DFT (PBEsol) run on CaMgAgEu (F4̄3m) (remark: not the ground state) finished: elastic Debye temperature = 192.2 K
PET-OMAD-S (machine-learned potential) run on MgSbS₂Cl (C2/m) finished: elastic Debye temperature = 296.8 K
PET-MAD-S 1.6 (machine-learned potential) run on beta-Sn₃N₄ (P6₃/m) finished: elastic Debye temperature = 315.7 K
PBEsol+D3(BJ) run on YTeF (P63mc) finished: elastic Debye temperature = 232.4 K